DFT results

- Ru [P6_3/mmc], argon interstitial (Ar_i), at 1 bar Ar, assuming no compound formation: RPBE on rescaled r2SCAN geometries (remark: not checked against measurements; the small cell strains the interstitial, raising its energy) log10 of the solubility in Ar atoms per host atom (100 °C) -197.4, log10 of the solubility in Ar atoms per host atom (400 °C) -112.6, log10 of the solubility in Ar atoms per host atom (800 °C) -73.3
- an α-In2Se3-type monolayer of Al2Se2Te (Se-Al-Te-Al-Se from the bottom), in a form that is polar, but stacked as AbBaC, on its own relaxed lattice: DFT (r2SCAN) (remark: not checked against measurements) energy relative to the polar form -15.19 meV per 5-atom cell